DFT results

When MnH2Te2 [C2/m] is calculated with HSE06, the calculated E_gap is 0.0 eV.
We ran r²SCAN on tetragonal Ca2Zn4AlSi3 [P-4m2] and found that its intensity reflection coefficient at 450 nm is 58 %, its intensity reflection coefficient at 550 nm is 50 %, its intensity reflection coefficient at 633 nm is 46 % and its intensity reflection coefficient at 650 nm is 46 %.
We ran r²SCAN on trigonal Y2CuIn3 [P3m1] and found that its number of 5p electrons per indium atom in filled states is 2.4 and its DOS-weighted average of E − EF over occupied In 5p states is -2.62 eV.
When rhombohedral EuHf(SO4)3 [R3c] is calculated with r²SCAN, the Eu atomic magnetic moment μ(Eu) is 6.73 μ_B.